Calculated properties

When the P–Bi complex (P_Ge–Bi_Ge) in diamond-cubic germanium (Fd-3m) (total magnetic moment 1 μB for q = +1 and 0 μB for q = 0) is calculated with HISS (remark: one charge is never the lowest (negative U); it has rearranged away from the named sites; such values missed their lab check), the relaxation energy (charge +1, from the geometry of charge 0) is 0.68 eV and the relaxation energy (charge 0, from the geometry of charge +1) is 0.42 eV.
When the H–N complex (H_i–N_B) in hexagonal boron nitride (at the measured lattice, charge -2, spin 1/2, about C1 symmetry, nucleus: N with 3 B at 1.43 to 1.47 Å, 3.06 Å from the atom with the most spin) is calculated with hybrid DFT (HSE06), the isotropic ¹⁴N hyperfine coupling a is 5.09 MHz, the axial ¹⁴N hyperfine coupling b (A∥ = a + 2b) is 0.84 MHz, the net spin on the atom (in its Voronoi cell) is 0.011 electrons, the net s spin on the atom (in its PAW sphere) is 0.002 electrons and the net p spin on the atom (in its PAW sphere) is 0.007 electrons.